Computed values

Task: estimate the PET-OMAD-S (machine-learned potential) result for TiTa (Cmmm, #65) (-1% biaxial strain in the (010) plane).
Answer: cell volume per atom 16.9 Å³/atom